Computed values

Ti2Ta2Ge3Si5 [#5], substitutional As on the Si site (As_Si) (next to 4 Ge, 5 Si, 3 Ta and 2 Ti), 1 of 10 replaced | r2SCAN | unit-cell parameter a: 8.700 Å | unit cell dimension b: 8.504 Å | c: 4.861 Å | mean dopant–neighbour distance over the 14 closest atoms: 2.904 Å | volumetric strain based on volume per atom: 1.078 %
L10 AuCu [#123], substitutional Sc on the Cu site (Sc_Cu), 1 of 16 replaced | r²SCAN+SOC | D(E) averaged from about 0.4 eV below to about 0.4 eV above EF: 0.303 states/eV per atom